Computed values

1. YPt3P (Pm): r²SCAN+rVV10+SOC density of states within about 0.4 eV of the Fermi level 0.453 states/eV per atom